Computed values

According to rev-vdW-DF2, the reaction Ru(dmbd)(CO)3* → Ru(CH3C(CH)C(CH2)CH3)(CO)3* + H* on Ru(0001) precovered with 7.5 O per nm² (1.59 nm² cell, dmbd: 2,3-dimethylbutadiene) (remark: this method missed its lab check on clean surfaces' barriers; an adsorbed state may be short-lived) has an activation barrier relative to the adsorbed reactant of 1.01 eV.
According to optB88-vdW//rev-vdW-DF2, the reaction (MeCp)* → cyclo[C(CH2)CHCHCHCH]* + H* on Ir(111) (remark: the same calculation in rev-vdW-DF2 missed its lab check) has an activation barrier relative to the adsorbed reactant of 0.61 eV.
At the RPBE//rev-vdW-DF2 level, the reaction Al(CH3CH(CH2)CH3)(Cp)* → Al(Cp)* + CH3CH(CH2)CH3* on Al-terminated Al3Ta(110) (remark: an earlier saddle may be higher) shows an activation barrier relative to the adsorbed reactant of 0.50 eV.
At the RPBE//rev-vdW-DF2 level, CH2C(CH)CH2(a) → CH2CCH2(a) + CH(a), IrAl(110), Al/Ir termination shows an activation barrier relative to the adsorbed reactant of 0.63 eV.
At the RPBE//rev-vdW-DF2 level, the reaction HCl* → Cl* + H* on Ni/Si-terminated NiSi(111) shows an activation barrier relative to the adsorbed reactant of 0.14 eV and a transition-state level on the energy profile, with the gas-phase reactant as zero of 0.18 eV.
According to optB88-vdW//rev-vdW-DF2, the reaction Al(acac)(CH3)* → Al(acac)* + CH3* on Mo(111) (acac: acetylacetonate) (remark: the same calculation in rev-vdW-DF2 missed its lab check) has an activation barrier relative to the adsorbed reactant of 0.67 eV.
According to r²SCAN+rVV10//rev-vdW-DF2, the CH2NH(a) → CH2N(a) + H(a) step on the C49-TiSi2(021) slab terminated by Si (bulk cell with a < c < b) (remark: the same calculation in rev-vdW-DF2 missed its lab check; the surface itself rearranges) has an activation barrier relative to the adsorbed reactant of 0.99 eV.
At the r²SCAN+rVV10//rev-vdW-DF2 level, Mo–F bond scission of MoF* to Mo* + F* over the Si termination of tetragonal MoSi2(112) (remark: the same calculation in rev-vdW-DF2 missed its lab check) shows an activation barrier relative to the adsorbed reactant of 0.63 eV.
According to rev-vdW-DF2, CHCHC* → CHC* + CH* on Co/Si-terminated CoSi(100) with 16.2 Si/nm² preadsorbed (1.17 nm² surface supercell) (remark: this method missed its lab check on clean surfaces' barriers; the surface itself rearranges; the layer rearranges into a lower form than its reference; the layer is metastable; only an estimate, as no saddle converged) has an activation barrier relative to the adsorbed reactant of 1.55 eV, an E_a,rev (from separately adsorbed products) of 2.13 eV and an E_TS(covered) − E_TS(clean), both relative to the gas phase of -1.11 eV.
According to optB88-vdW//rev-vdW-DF2, the reaction Rh(C2H4)2(Cp)* → Rh(C2H4)(Cp)* + C2H4* on Rh(111) precovered with 1.3 (Cp) per nm² (1.57 nm² surface supercell) (remark: the same calculation in rev-vdW-DF2 missed its lab check on clean surfaces' barriers) has an activation barrier relative to the adsorbed reactant of 0.94 eV and an E_TS(covered) − E_TS(clean), both relative to the gas phase of -0.28 eV.
According to optB88-vdW//rev-vdW-DF2, the reaction Si(CH3)3(N(C(CH3)(NCH3))(CH3))* → Si(CH3)2(N(C(CH3)(NCH3))(CH3))* + CH3* on Cu(111) (remark: the same calculation in rev-vdW-DF2 missed its lab check) has an activation barrier relative to the adsorbed reactant of 1.68 eV and a transition-state level on the energy profile, with the gas-phase reactant as zero of 0.54 eV.
According to rev-vdW-DF2, the reaction CO* → C* + O* on Si-terminated tetragonal WSi2(112) (remark: this method missed its lab check; the surface itself rearranges) has an activation barrier relative to the adsorbed reactant of 0.88 eV and a transition-state level on the energy profile, with the gas-phase reactant as zero of 0.03 eV.
According to r²SCAN+rVV10//rev-vdW-DF2, the elementary step Si2H6_ad → 2 SiH3_ad on Si-terminated CoSi2(111) (remark: the same calculation in rev-vdW-DF2 missed its lab check; an adsorbed state has a lower form, perhaps behind a barrier) has an activation barrier relative to the adsorbed reactant of 0.72 eV.
According to rev-vdW-DF2, the reaction SiN* → N* + Si* on Ni-terminated δ-Ni2Si(100) (axes b < a < c) (remark: this method missed its lab check) has an activation barrier relative to the adsorbed reactant of 0.95 eV.
According to optB88-vdW//rev-vdW-DF2, the surface reaction Al(Me-amd)I2(ads) → Al(Me-amd)I(ads) + I(ads) on CoAl(110) with Al/Co termination (Me-amd: N,N'-dimethylacetamidinate) (remark: the same calculation in rev-vdW-DF2 missed its lab check; an adsorbate has partly split) has an activation barrier relative to the adsorbed reactant of 0.09 eV.
At the optB88-vdW//rev-vdW-DF2 level, the reaction Ti(N(CH3)2)2* → Ti(CH3NCH2)(N(CH3)2)* + H* on Al-terminated Al3Ti(110) (remark: the same calculation in rev-vdW-DF2 missed its lab check; the barrier may be too low, as DFT didn't follow the whole path) shows an activation barrier relative to the adsorbed reactant of 0.50 eV.